Relaxed structures from a DFT study of interstitial Na at the Si core of the basal 90° Shockley partial in SiC (P63mc)

They can include metastable forms and reference structures, such as a clean host or a free molecule. Learned potentials proposed many of the starting structures, and made any amorphous part.

The defect in the dipole's cell (C448NaSi448, charge +1), relaxed in r2SCAN:
897
Lattice="19.5304 -20.1947 -1.4829 17.7455 20.1947 1.5496 0 0 12.3107" pbc="T T T"
C 7.013 -2.981 -0.082
Si 5.337 -2.254 -0.098
C 19.125 -17.961 -0.018
Si 20.921 -17.34 -0.023
C 15.727 -15.373 0.003
C 20.996 -15.447 -0.002
Si 17.493 -14.77 0.004
Si 22.787 -14.826 0.002
C 17.513 -12.887 0.02
C 22.819 -12.922 0.026
Si 15.744 -12.264 0.02
Si 21.047 -12.284 0.025
Si 26.39 -12.318 0.048
C 10.427 -10.417 0.024
C 15.736 -10.389 0.035
C 21.05 -10.39 0.041
Si 13.962 -9.774 0.035
Si 19.27 -9.756 0.042
Si 24.613 -9.757 0.049
C 8.646 -7.954 0.005
Si 10.417 -7.357 0.038
Si 6.935 -4.854 -0.031
Si 28.136 -4.627 0.021
C 33.782 -2.82 0.022
C 28.059 -2.688 -0.042
Si 32.058 -2.2 0.026
C 26.396 -10.4 0.052
C 13.937 -7.898 0.052
C 19.243 -7.862 0.059
C 24.601 -7.842 0.06
C 29.967 -7.821 0.056
Si 15.691 -7.255 0.06
Si 21.012 -7.233 0.062
Si 26.38 -7.198 0.062
C 10.409 -5.509 0.062
C 15.638 -5.373 0.083
C 20.955 -5.341 0.079
C 26.35 -5.282 0.067
C 31.798 -5.287 0.055
Si 12.135 -4.818 0.084
Si 17.383 -4.726 0.085
Si 22.72 -4.7 0.082
C 12.081 -2.933 0.13
C 17.269 -2.834 0.105
C 22.602 -2.803 0.103
Si 15.474 -2.217 0.119
Si 20.774 -2.187 0.103
Si 26.125 -2.104 0.065
C 15.25 -0.332 0.146
C 20.563 -0.303 0.12
Si 18.758 0.324 0.117
Si 23.966 0.362 0.132
Si 10.319 -2.407 0.157
C 25.709 -0.251 0.167
Si 13.424 0.28 0.195
Na 30.184 -0.895 0.317
C 9.897 -0.574 0.454
C 8.311 -0.559 1.104
Si 7.891 -2.392 1.444
C 2.94 -0.317 1.423
C 28.347 -0.228 1.412
Si 4.768 0.293 1.372
C 4.947 2.184 1.436
Si 6.785 2.767 1.442
Si 18.282 -17.317 1.53
C 23.665 -15.471 1.537
C 18.348 -15.427 1.54
Si 20.127 -14.804 1.543
Si 14.856 -14.746 1.545
Si 7.765 -7.352 1.538
C 7.778 -5.497 1.522
C 4.442 -2.877 1.453
Si 2.721 -2.213 1.46
C 34.913 -0.281 1.524
Si 36.714 0.342 1.521
C 31.681 2.426 1.539
Si 28.178 2.999 1.525
Si 33.438 2.957 1.539
C 6.825 4.676 1.497
C 28.184 4.85 1.544
Si 29.95 5.459 1.55
Si 10.428 10.437 1.547
C 15.799 12.312 1.537
C 21.099 12.282 1.536
Si 17.585 12.932 1.533
Si 22.871 12.885 1.536
Si 12.234 12.986 1.543
C 17.645 14.827 1.515
C 22.909 14.761 1.514
Si 14.107 15.473 1.522
Si 19.439 15.452 1.508
C 19.561 17.349 1.479
Si 17.822 17.999 1.485
C 14.865 -12.874 1.559
C 20.159 -12.907 1.561
C 25.491 -12.947 1.579
Si 13.094 -12.264 1.558
Si 18.392 -12.271 1.564
Si 23.715 -12.298 1.57
C 13.087 -10.401 1.57
C 18.389 -10.387 1.579
C 23.721 -10.395 1.584
Si 11.311 -9.805 1.566
Si 16.613 -9.759 1.579
Si 21.938 -9.757 1.584
Si 27.287 -9.754 1.595
C 11.299 -7.945 1.577
C 16.583 -7.871 1.596
C 21.917 -7.854 1.599
C 27.286 -7.826 1.599
Si 13.049 -7.296 1.593
Si 18.345 -7.241 1.601
Si 23.693 -7.22 1.602
Si 29.069 -7.178 1.594
C 13.014 -5.423 1.619
C 18.286 -5.354 1.62
C 23.647 -5.319 1.617
C 29.062 -5.234 1.585
Si 9.54 -4.918 1.602
Si 14.746 -4.75 1.626
Si 20.042 -4.715 1.622
Si 25.423 -4.666 1.62
Si 30.883 -4.618 1.59
C 19.922 -2.822 1.641
C 25.325 -2.757 1.649
C 30.925 -2.674 1.58
Si 18.114 -2.201 1.645
Si 23.458 -2.164 1.648
Si 34.699 -2.175 1.562
Si 28.721 -2.133 1.613
C 10.511 2.085 1.649
C 15.935 2.203 1.644
C 21.246 2.227 1.63
C 26.471 2.299 1.593
Si 12.304 2.77 1.646
Si 17.697 2.839 1.631
Si 22.983 2.874 1.624
C 12.238 4.674 1.603
C 17.614 4.727 1.604
C 22.922 4.756 1.597
Si 8.631 5.286 1.563
Si 14.021 5.333 1.6
Si 19.378 5.365 1.597
Si 24.665 5.423 1.587
C 8.638 7.219 1.557
C 13.992 7.242 1.578
C 19.339 7.258 1.577
C 24.644 7.293 1.573
C 29.954 7.323 1.565
Si 12.204 7.865 1.571
Si 17.558 7.88 1.575
Si 22.869 7.891 1.573
Si 28.179 7.922 1.564
C 12.205 9.782 1.555
C 17.55 9.772 1.558
C 22.857 9.762 1.56
Si 15.776 10.409 1.554
Si 21.089 10.395 1.555
Si 26.396 10.379 1.564
C 9.557 -3.088 1.667
C 14.646 -2.858 1.656
Si 12.863 -2.259 1.679
C 17.912 -0.315 1.659
C 23.207 -0.285 1.693
Si 16.099 0.31 1.675
Si 21.404 0.337 1.666
Si 26.6 0.407 1.669
Si 31.591 0.599 1.694
C 12.575 -0.376 1.761
Si 10.705 0.186 1.892
Si 29.413 0.582 2.709
Si 7.497 0.206 2.751
C 5.625 -0.361 2.883
Si 6.935 -4.854 3.047
C 7.013 -2.981 2.996
Si 5.337 -2.254 2.98
Si 2.09 0.324 2.973
C 7.69 2.105 2.971
C 2.255 2.215 2.994
C 29.062 2.388 3.027
Si 4.068 2.827 2.985
Si 5.937 5.331 3.038
Si 22.073 15.421 3.045
C 16.911 17.365 3.033
C 19.128 -17.963 3.066
Si 20.922 -17.341 3.058
C 15.704 -15.411 3.078
C 20.996 -15.448 3.078
Si 17.479 -14.79 3.082
Si 22.787 -14.826 3.081
C 17.505 -12.899 3.098
C 22.819 -12.922 3.105
Si 15.743 -12.264 3.101
Si 21.047 -12.285 3.104
Si 26.39 -12.318 3.126
C 10.427 -10.416 3.101
C 15.736 -10.389 3.115
C 21.05 -10.391 3.12
C 26.396 -10.4 3.131
Si 13.962 -9.774 3.114
Si 19.271 -9.757 3.122
Si 24.613 -9.757 3.127
C 8.646 -7.953 3.083
C 13.937 -7.898 3.13
C 19.243 -7.862 3.138
C 24.601 -7.843 3.139
C 29.968 -7.825 3.132
Si 10.417 -7.357 3.115
Si 15.691 -7.256 3.138
Si 21.013 -7.234 3.141
Si 26.38 -7.201 3.142
C 10.409 -5.508 3.14
C 31.801 -5.299 3.11
C 33.74 -2.805 3.087
Si 31.973 -2.121 3.093
C 32.393 -0.246 3.113
Si 34.137 0.364 3.09
C 34.25 2.26 3.077
Si 9.548 2.692 3.141
Si 25.598 2.93 3.136
Si 30.81 3.018 3.079
C 9.531 4.627 3.12
C 14.935 4.712 3.145
C 20.275 4.736 3.139
C 25.56 4.801 3.113
C 30.829 4.863 3.095
Si 11.322 5.297 3.133
Si 16.708 5.355 3.138
Si 22.03 5.379 3.132
Si 27.307 5.458 3.089
C 11.312 7.222 3.111
C 16.67 7.254 3.117
C 21.996 7.264 3.114
C 27.297 7.319 3.1
Si 9.531 7.864 3.096
Si 14.884 7.875 3.114
Si 20.219 7.882 3.113
Si 25.521 7.908 3.107
C 9.535 9.789 3.085
C 14.88 9.776 3.096
C 20.207 9.766 3.097
C 25.511 9.768 3.103
Si 13.103 10.419 3.091
Si 18.438 10.403 3.093
Si 23.738 10.383 3.096
C 13.123 12.336 3.077
C 18.457 12.3 3.075
C 23.738 12.256 3.08
Si 14.921 12.943 3.075
Si 20.235 12.917 3.072
C 14.977 14.841 3.061
C 20.29 14.806 3.051
Si 16.785 15.465 3.053
C 15.637 -5.374 3.161
C 20.955 -5.342 3.158
C 26.352 -5.287 3.156
Si 12.135 -4.818 3.161
Si 17.383 -4.727 3.163
Si 22.721 -4.7 3.162
Si 28.14 -4.643 3.152
C 12.081 -2.933 3.208
C 17.268 -2.835 3.183
C 22.603 -2.806 3.185
C 28.05 -2.712 3.2
Si 10.318 -2.408 3.234
Si 15.473 -2.217 3.196
Si 20.776 -2.191 3.181
Si 26.173 -2.108 3.221
C 15.249 -0.332 3.223
C 20.567 -0.307 3.198
Si 18.76 0.323 3.195
Si 24.082 0.37 3.222
C 13.244 2.172 3.197
C 18.603 2.215 3.172
C 23.883 2.252 3.16
Si 15.017 2.82 3.178
Si 20.353 2.851 3.164
C 25.949 -0.226 3.29
Si 13.423 0.28 3.273
C 9.896 -0.574 3.531
C 8.311 -0.559 4.182
C 29.725 -0.218 4.383
C 4.442 -2.877 4.532
Si 7.891 -2.392 4.522
Si 2.721 -2.214 4.539
C 2.941 -0.318 4.504
Si 4.769 0.293 4.451
C 4.947 2.184 4.515
Si 6.786 2.767 4.521
C 18.026 19.895 4.544
Si 18.265 -17.326 4.605
C 23.665 -15.471 4.616
C 18.339 -15.436 4.618
Si 14.842 -14.767 4.619
Si 20.121 -14.808 4.619
C 14.86 -12.887 4.635
C 20.155 -12.911 4.639
Si 13.094 -12.264 4.636
Si 18.388 -12.278 4.641
Si 23.715 -12.298 4.649
C 13.088 -10.401 4.649
Si 11.311 -9.805 4.644
Si 7.765 -7.352 4.616
C 7.778 -5.497 4.6
C 31.006 -2.764 4.636
Si 34.685 -2.18 4.628
Si 29.222 -2.066 4.597
C 34.94 -0.286 4.629
Si 36.726 0.339 4.615
Si 31.503 0.39 4.594
C 31.616 2.29 4.602
Si 33.393 2.899 4.615
Si 28.193 3.004 4.589
C 6.826 4.676 4.575
C 28.193 4.856 4.613
Si 8.631 5.286 4.641
Si 29.954 5.469 4.633
C 8.638 7.219 4.635
C 24.647 7.288 4.644
C 29.955 7.331 4.646
Si 12.205 7.865 4.648
Si 22.871 7.889 4.648
Si 28.179 7.924 4.641
C 12.205 9.781 4.631
C 17.55 9.772 4.635
C 22.857 9.761 4.637
Si 10.428 10.436 4.623
Si 15.776 10.408 4.632
Si 21.089 10.394 4.632
Si 26.396 10.379 4.641
C 15.799 12.311 4.615
C 21.1 12.281 4.614
Si 17.586 12.931 4.611
Si 22.871 12.885 4.614
Si 12.236 12.982 4.61
C 17.646 14.824 4.593
C 22.909 14.761 4.592
Si 14.097 15.491 4.593
Si 19.44 15.451 4.586
C 19.564 17.349 4.558
Si 17.826 17.998 4.566
C 25.491 -12.947 4.658
C 18.387 -10.391 4.657
C 23.722 -10.393 4.663
Si 16.612 -9.76 4.658
Si 21.939 -9.757 4.663
Si 27.289 -9.755 4.673
C 11.299 -7.945 4.654
C 16.583 -7.872 4.675
C 21.919 -7.854 4.678
C 27.29 -7.826 4.678
Si 13.049 -7.296 4.671
Si 18.345 -7.241 4.679
Si 23.695 -7.219 4.681
Si 29.077 -7.187 4.676
C 13.014 -5.423 4.696
C 18.285 -5.355 4.698
C 23.648 -5.319 4.697
C 29.09 -5.257 4.67
Si 9.54 -4.918 4.68
Si 14.745 -4.75 4.704
Si 20.041 -4.716 4.7
Si 25.421 -4.661 4.703
Si 30.925 -4.665 4.657
C 9.557 -3.088 4.745
C 14.645 -2.858 4.733
C 19.92 -2.824 4.717
C 25.312 -2.758 4.741
Si 18.113 -2.202 4.722
Si 23.462 -2.166 4.728
C 17.911 -0.316 4.733
C 23.244 -0.284 4.748
Si 21.423 0.337 4.728
C 10.511 2.085 4.727
C 15.935 2.203 4.721
C 21.254 2.227 4.702
C 26.456 2.373 4.687
Si 12.304 2.77 4.723
Si 17.697 2.839 4.707
Si 22.993 2.872 4.695
C 12.238 4.674 4.681
C 17.613 4.727 4.681
C 22.925 4.754 4.67
Si 14.021 5.333 4.678
Si 19.377 5.365 4.674
Si 24.67 5.416 4.652
C 13.992 7.242 4.655
C 19.339 7.258 4.654
Si 17.558 7.88 4.653
Si 12.863 -2.259 4.756
C 12.574 -0.376 4.839
Si 16.099 0.31 4.752
Si 26.674 0.531 4.906
Si 10.704 0.186 4.97
Si 7.497 0.206 5.829
Si 28.866 0.542 5.855
C 5.625 -0.361 5.961
C 7.691 2.104 6.049
C 19.115 -17.967 6.141
Si 20.915 -17.343 6.134
Si 6.935 -4.854 6.125
C 7.013 -2.981 6.074
Si 5.338 -2.255 6.058
C 32.28 -0.263 6.137
Si 2.092 0.322 6.056
Si 34.074 0.356 6.148
C 2.255 2.214 6.075
C 29.029 2.387 6.114
Si 4.068 2.826 6.064
Si 30.783 2.954 6.142
Si 5.937 5.331 6.116
Si 20.235 12.917 6.149
C 14.974 14.845 6.133
C 20.29 14.806 6.129
Si 22.073 15.42 6.123
Si 16.782 15.465 6.128
C 16.905 17.363 6.108
C 20.992 -15.45 6.155
C 15.695 -15.42 6.156
Si 17.471 -14.796 6.159
Si 22.784 -14.827 6.158
C 17.502 -12.904 6.176
C 22.817 -12.923 6.182
Si 15.739 -12.271 6.177
Si 21.044 -12.286 6.181
Si 26.391 -12.318 6.203
C 10.427 -10.417 6.178
C 15.735 -10.393 6.192
C 21.05 -10.391 6.197
C 26.397 -10.4 6.208
Si 13.962 -9.775 6.192
Si 19.27 -9.759 6.199
Si 24.617 -9.753 6.205
C 8.645 -7.955 6.16
C 13.937 -7.898 6.208
C 19.243 -7.863 6.215
C 24.609 -7.834 6.216
C 29.972 -7.832 6.213
Si 10.417 -7.357 6.193
Si 15.69 -7.256 6.216
Si 21.013 -7.234 6.218
Si 26.393 -7.186 6.218
C 10.409 -5.509 6.217
C 15.637 -5.374 6.238
C 20.955 -5.342 6.235
C 26.375 -5.26 6.228
C 31.811 -5.317 6.198
Si 12.134 -4.818 6.239
Si 17.382 -4.726 6.24
Si 22.719 -4.699 6.238
Si 28.173 -4.586 6.195
C 33.742 -2.809 6.169
C 28.17 -2.601 6.16
Si 31.977 -2.151 6.167
C 18.603 2.216 6.246
C 34.224 2.246 6.154
C 23.873 2.256 6.239
Si 9.548 2.692 6.218
Si 20.353 2.851 6.236
Si 25.578 2.963 6.22
C 9.531 4.627 6.197
C 14.935 4.712 6.222
C 20.276 4.736 6.214
C 25.551 4.823 6.195
C 30.821 4.823 6.163
Si 11.323 5.297 6.211
Si 16.708 5.355 6.215
Si 22.03 5.38 6.205
Si 27.306 5.46 6.16
C 11.312 7.222 6.189
C 16.671 7.254 6.195
C 21.996 7.264 6.19
C 27.297 7.32 6.175
Si 9.532 7.863 6.174
Si 14.884 7.874 6.191
Si 20.22 7.883 6.19
Si 25.521 7.908 6.181
C 9.536 9.787 6.163
C 14.881 9.776 6.173
C 20.207 9.766 6.174
C 25.511 9.768 6.179
Si 13.103 10.419 6.167
Si 18.438 10.403 6.171
Si 23.737 10.383 6.173
C 13.123 12.336 6.152
C 18.457 12.3 6.153
C 23.738 12.256 6.157
Si 14.919 12.946 6.15
C 12.081 -2.933 6.286
C 17.266 -2.835 6.259
C 22.597 -2.805 6.258
Si 10.319 -2.408 6.312
Si 15.473 -2.217 6.273
Si 20.774 -2.19 6.256
Si 26.211 -2.08 6.266
C 15.248 -0.332 6.3
C 20.571 -0.305 6.261
Si 13.423 0.28 6.35
Si 18.761 0.324 6.264
Si 24.05 0.367 6.308
C 13.244 2.172 6.274
Si 15.017 2.82 6.255
C 25.852 -0.222 6.395
C 9.897 -0.574 6.609
C 8.311 -0.559 7.26
C 29.625 -0.195 7.469
Si 4.769 0.292 7.53
C 4.441 -2.877 7.609
Si 7.891 -2.393 7.599
Si 2.721 -2.214 7.616
C 2.942 -0.319 7.584
Si 31.416 0.394 7.628
C 4.948 2.183 7.593
Si 6.786 2.767 7.598
C 19.561 17.348 7.635
Si 17.821 17.997 7.643
C 18.031 19.893 7.633
Si 18.257 -17.327 7.68
C 23.664 -15.472 7.692
C 18.334 -15.438 7.695
Si 14.838 -14.77 7.696
Si 20.118 -14.81 7.696
C 14.858 -12.891 7.713
C 20.153 -12.912 7.716
C 25.49 -12.947 7.735
Si 13.092 -12.268 7.712
Si 18.386 -12.279 7.717
Si 23.715 -12.297 7.725
C 13.087 -10.404 7.726
C 18.387 -10.392 7.733
C 23.723 -10.392 7.739
Si 11.311 -9.807 7.721
Si 16.612 -9.761 7.734
Si 21.939 -9.756 7.739
Si 27.289 -9.753 7.75
C 11.299 -7.946 7.732
Si 7.765 -7.352 7.694
Si 13.049 -7.296 7.748
Si 29.076 -7.181 7.746
C 7.778 -5.497 7.678
C 29.087 -5.241 7.734
Si 30.921 -4.662 7.733
C 30.996 -2.758 7.713
Si 34.676 -2.182 7.705
Si 29.207 -2.053 7.654
C 34.893 -0.288 7.694
Si 36.7 0.337 7.686
C 31.594 2.28 7.679
Si 33.372 2.89 7.69
Si 28.17 3.016 7.669
C 6.826 4.675 7.653
C 22.92 4.759 7.746
C 28.184 4.863 7.693
Si 8.631 5.286 7.718
Si 24.661 5.434 7.729
Si 29.952 5.455 7.702
C 8.638 7.219 7.712
C 13.993 7.241 7.733
C 19.34 7.258 7.732
C 24.642 7.3 7.722
C 29.956 7.322 7.72
Si 12.206 7.864 7.726
Si 17.558 7.88 7.73
Si 22.868 7.894 7.726
Si 28.18 7.922 7.717
C 12.207 9.78 7.709
C 17.55 9.772 7.713
C 22.855 9.764 7.715
Si 10.43 10.432 7.703
Si 15.776 10.409 7.709
Si 21.088 10.396 7.71
Si 26.395 10.378 7.718
C 15.798 12.313 7.692
C 21.099 12.282 7.692
Si 17.584 12.932 7.689
Si 22.871 12.885 7.692
Si 12.24 12.972 7.692
C 17.644 14.825 7.671
C 22.909 14.761 7.67
Si 14.101 15.485 7.672
Si 19.438 15.451 7.663
C 16.582 -7.873 7.752
C 21.921 -7.853 7.754
C 27.292 -7.823 7.754
Si 18.344 -7.242 7.756
Si 23.697 -7.216 7.757
C 13.014 -5.424 7.774
C 18.284 -5.355 7.775
C 23.652 -5.315 7.771
Si 9.54 -4.918 7.758
Si 14.745 -4.75 7.781
Si 20.039 -4.715 7.776
Si 25.429 -4.655 7.771
C 9.557 -3.088 7.822
C 14.646 -2.858 7.811
C 19.916 -2.822 7.791
C 25.33 -2.755 7.791
Si 12.863 -2.259 7.834
Si 18.111 -2.2 7.797
Si 23.46 -2.163 7.794
C 17.91 -0.315 7.806
C 23.196 -0.284 7.821
Si 16.098 0.311 7.827
Si 21.398 0.338 7.803
C 10.512 2.085 7.804
C 15.935 2.204 7.798
C 21.242 2.229 7.778
C 26.431 2.387 7.767
Si 12.304 2.77 7.801
Si 17.697 2.839 7.783
Si 22.978 2.877 7.769
C 12.238 4.674 7.759
C 17.614 4.727 7.758
Si 14.021 5.333 7.756
Si 19.378 5.365 7.75
C 12.575 -0.376 7.916
Si 10.705 0.186 8.048
Si 26.606 0.542 7.987
Si 7.498 0.206 8.907
C 5.627 -0.361 9.039
Si 28.807 0.545 8.964
Si 5.338 -2.255 9.135
Si 2.084 0.322 9.131
C 7.691 2.104 9.127
C 2.252 2.213 9.149
Si 4.067 2.826 9.14
C 19.116 -17.965 9.215
Si 20.916 -17.343 9.209
C 15.695 -15.416 9.234
C 20.993 -15.449 9.23
Si 17.472 -14.793 9.237
Si 22.785 -14.827 9.234
C 8.646 -7.955 9.238
Si 6.935 -4.854 9.202
C 7.013 -2.982 9.151
C 28.136 -2.621 9.209
Si 31.962 -2.145 9.242
C 32.22 -0.256 9.197
Si 34.037 0.358 9.219
C 34.212 2.245 9.23
C 29.006 2.389 9.198
Si 30.767 2.951 9.216
C 30.814 4.819 9.24
Si 5.936 5.331 9.193
Si 27.298 5.469 9.237
C 9.536 9.786 9.241
Si 13.105 10.417 9.247
Si 18.438 10.404 9.249
C 13.125 12.332 9.234
C 18.456 12.3 9.231
C 23.738 12.256 9.235
Si 14.919 12.946 9.23
Si 20.234 12.917 9.227
C 14.974 14.845 9.215
C 20.29 14.806 9.206
Si 22.072 15.42 9.201
Si 16.781 15.466 9.207
C 16.899 17.366 9.187
C 17.502 -12.902 9.254
C 22.818 -12.922 9.258
Si 15.739 -12.27 9.254
Si 21.045 -12.285 9.257
Si 26.39 -12.318 9.28
C 10.427 -10.418 9.257
C 15.735 -10.393 9.269
C 21.05 -10.391 9.273
C 26.397 -10.399 9.285
Si 13.961 -9.775 9.268
Si 19.27 -9.757 9.274
Si 24.615 -9.754 9.282
C 13.937 -7.899 9.285
C 19.243 -7.862 9.291
C 24.607 -7.836 9.293
C 29.97 -7.828 9.287
Si 10.417 -7.357 9.271
Si 15.69 -7.256 9.293
Si 21.012 -7.233 9.295
Si 26.39 -7.19 9.294
C 10.409 -5.509 9.295
C 15.637 -5.373 9.316
C 20.954 -5.342 9.311
C 26.368 -5.268 9.301
C 31.806 -5.311 9.277
Si 12.135 -4.818 9.317
Si 17.383 -4.726 9.318
Si 22.718 -4.7 9.312
Si 28.161 -4.6 9.261
C 17.268 -2.833 9.338
C 22.592 -2.806 9.325
C 33.732 -2.804 9.252
Si 20.768 -2.188 9.329
Si 26.178 -2.089 9.329
C 20.552 -0.304 9.338
Si 18.753 0.324 9.342
C 18.599 2.216 9.325
C 23.851 2.26 9.313
Si 9.548 2.692 9.296
Si 15.017 2.82 9.333
Si 20.349 2.853 9.315
Si 25.546 2.989 9.288
C 9.531 4.627 9.275
C 14.936 4.712 9.3
C 20.275 4.738 9.293
C 25.54 4.842 9.268
Si 11.323 5.297 9.288
Si 16.709 5.355 9.293
Si 22.029 5.381 9.285
C 11.312 7.222 9.267
C 16.672 7.253 9.272
C 21.997 7.266 9.269
C 27.296 7.325 9.253
Si 9.532 7.863 9.252
Si 14.885 7.874 9.269
Si 20.219 7.883 9.268
Si 25.518 7.91 9.262
C 14.882 9.775 9.251
C 20.207 9.767 9.252
C 25.51 9.769 9.258
Si 23.736 10.383 9.252
C 12.081 -2.933 9.364
Si 10.319 -2.408 9.39
Si 15.474 -2.217 9.352
C 15.251 -0.332 9.378
C 25.776 -0.233 9.444
Si 13.424 0.28 9.428
Si 23.99 0.368 9.37
C 13.245 2.172 9.352
C 9.897 -0.574 9.687
C 8.312 -0.56 10.337
C 29.549 -0.198 10.596
Si 4.769 0.292 10.605
C 4.441 -2.877 10.686
Si 7.891 -2.392 10.677
Si 2.721 -2.213 10.693
Si 29.141 -2.105 10.692
C 2.941 -0.318 10.657
Si 31.405 0.424 10.708
C 4.947 2.183 10.669
Si 6.786 2.767 10.675
Si 28.148 3.036 10.739
C 6.826 4.676 10.73
C 17.644 14.826 10.749
C 22.909 14.761 10.748
Si 19.438 15.452 10.741
C 19.56 17.349 10.712
Si 17.82 17.998 10.718
C 18.014 19.894 10.704
Si 18.272 -17.319 10.756
C 23.665 -15.471 10.769
C 18.343 -15.43 10.772
Si 14.842 -14.763 10.776
Si 20.124 -14.806 10.772
C 14.858 -12.885 10.791
C 20.157 -12.909 10.793
C 25.491 -12.947 10.812
Si 13.092 -12.266 10.789
Si 18.391 -12.272 10.793
Si 23.715 -12.298 10.802
C 13.086 -10.403 10.803
C 18.389 -10.387 10.809
C 23.722 -10.393 10.816
Si 11.311 -9.806 10.799
Si 16.612 -9.759 10.811
Si 21.938 -9.758 10.816
Si 27.288 -9.754 10.827
C 11.299 -7.946 10.81
C 16.583 -7.871 10.829
C 21.917 -7.855 10.831
C 27.289 -7.825 10.832
Si 7.765 -7.352 10.771
Si 13.049 -7.296 10.826
Si 18.345 -7.241 10.833
Si 23.692 -7.22 10.834
Si 29.074 -7.183 10.821
C 7.778 -5.497 10.755
C 23.643 -5.322 10.847
C 29.082 -5.247 10.807
Si 9.54 -4.918 10.835
Si 25.416 -4.669 10.842
Si 30.915 -4.659 10.813
C 25.293 -2.772 10.848
C 30.989 -2.743 10.804
Si 34.686 -2.177 10.774
C 34.87 -0.282 10.768
Si 36.692 0.34 10.76
C 31.591 2.29 10.757
C 26.392 2.424 10.823
Si 33.376 2.896 10.769
C 12.239 4.674 10.836
C 17.614 4.727 10.837
C 22.92 4.759 10.828
C 28.178 4.873 10.772
Si 8.631 5.286 10.796
Si 14.021 5.333 10.833
Si 19.378 5.365 10.83
Si 24.663 5.426 10.818
Si 29.95 5.458 10.78
C 8.638 7.219 10.79
C 13.993 7.242 10.811
C 19.34 7.258 10.81
C 24.644 7.295 10.806
C 29.955 7.323 10.797
Si 12.205 7.865 10.804
Si 17.558 7.88 10.808
Si 22.869 7.891 10.806
Si 28.179 7.921 10.797
C 12.207 9.781 10.788
C 17.55 9.772 10.791
C 22.856 9.763 10.793
Si 10.429 10.434 10.779
Si 15.776 10.408 10.787
Si 21.088 10.395 10.788
Si 26.395 10.378 10.797
C 15.798 12.312 10.771
C 21.099 12.282 10.77
Si 17.585 12.932 10.767
Si 22.871 12.885 10.769
Si 12.238 12.975 10.77
Si 14.097 15.487 10.751
C 13.014 -5.423 10.852
C 18.285 -5.354 10.852
Si 14.746 -4.75 10.859
Si 20.041 -4.714 10.854
C 9.557 -3.088 10.9
C 14.646 -2.858 10.889
C 19.922 -2.82 10.872
Si 12.864 -2.259 10.912
Si 18.114 -2.2 10.877
Si 23.439 -2.162 10.864
C 17.912 -0.314 10.889
C 23.16 -0.284 10.895
Si 16.099 0.311 10.907
Si 21.38 0.338 10.881
C 10.512 2.085 10.882
C 15.935 2.204 10.877
C 21.238 2.229 10.859
Si 12.304 2.77 10.879
Si 17.697 2.839 10.863
Si 22.975 2.878 10.853
C 12.576 -0.376 10.994
Si 26.457 0.569 10.988
Si 10.705 0.186 11.125
Si 28.515 0.633 11.944
Si 7.497 0.206 11.984
C 5.625 -0.361 12.115
Si 2.088 0.323 12.203
C 7.691 2.104 12.204
C 2.253 2.215 12.225
Si 4.067 2.827 12.216
C 32.223 -0.216 12.332
Si 34.051 0.38 12.313
C 34.231 2.263 12.307
C 29.005 2.385 12.271
Si 30.78 2.954 12.299
C 30.813 4.822 12.317
Si 5.937 5.331 12.27
Si 27.301 5.461 12.327
C 11.312 7.222 12.345
C 21.996 7.265 12.348
C 27.296 7.32 12.335
Si 9.532 7.864 12.33
Si 14.884 7.875 12.347
Si 20.219 7.883 12.346
Si 25.52 7.909 12.342
C 9.536 9.789 12.319
C 14.88 9.777 12.329
C 20.207 9.766 12.33
C 25.511 9.768 12.337
Si 13.103 10.421 12.326
Si 18.438 10.403 12.326
Si 23.737 10.383 12.33
C 13.121 12.339 12.315
C 18.457 12.3 12.308
C 23.738 12.256 12.313
Si 14.919 12.944 12.307
Si 20.235 12.917 12.305
C 14.974 14.843 12.291
C 20.29 14.807 12.284
Si 22.072 15.421 12.278
Si 16.781 15.466 12.285
C 16.902 17.367 12.262
C 13.245 2.172 12.43
C 18.6 2.216 12.406
C 23.854 2.256 12.397
Si 9.548 2.692 12.374
Si 15.017 2.82 12.412
Si 20.35 2.851 12.398
Si 25.564 2.958 12.387
C 9.531 4.627 12.353
C 14.935 4.712 12.378
C 20.275 4.737 12.373
C 25.548 4.819 12.364
Si 11.323 5.297 12.366
Si 16.709 5.355 12.372
Si 22.029 5.38 12.366
C 16.671 7.254 12.35
C 18.02 19.895 13.772
